r2SCAN meta-GGA run on tetragonal LiNaMoO4 (I-4) finished: theoretical band gap = 5.03 eV
WC run on monoclinic YHOSe (P21/m), -4.5% biaxial strain in the (001) plane, other dimensions held finished: theoretical band gap = 1.78 eV
optB88-vdW+U run on tetragonal SrFeCoP2 (I-4m2) finished: theoretical band gap = 0.00 eV
HSE06 hybrid DFT run on rhombohedral SrIn2SnO6 (R3) finished: theoretical band gap = 3.07 eV
r2SCAN meta-GGA run on ZrTeS4 (P2/m) finished: theoretical band gap = 1.19 eV
HISS run on tetragonal NaInO2 (I-42d) (remark: doubtful: it relaxed to a cell whose proportions differ from the given one's by over 8%) finished: theoretical band gap = 3.94 eV [experimental value: NaInO2 (layered structure): band gap 3.9 eV]
SCAN run on Ti4VC4 (I4/m) finished: theoretical band gap = 0.00 eV
GGA-PBEsol run on tetragonal In2SnS (I-42d), +1.5% biaxial strain in the (001) plane, other dimensions held finished: theoretical band gap = 0.00 eV
OFR2 run on rhombohedral Hf2Ti3Rh (R-3m) finished: theoretical band gap = 0.00 eV
GW (G₀W₀@r2SCAN) run on tetragonal NaLiAg2HfS4 (P-42m), +1% biaxial strain in the (001) plane finished: theoretical band gap = 3.03 eV
LAK run on Ni3PdZn4As4 (P-43m) finished: theoretical band gap = 0.00 eV
r2SCAN meta-GGA run on cubic HfAuAl (F-43m) finished: theoretical band gap = 0.82 eV